Simulation summary

When Na2TaNbO6 (R3) is calculated with DFT-PBE (remark: doubtful: it includes the strain energy of another functional's geometry), the excess enthalpy over a mechanical mixture of R3c NaNbO3 and R3c NaTaO3 is 3.640 meV per atom.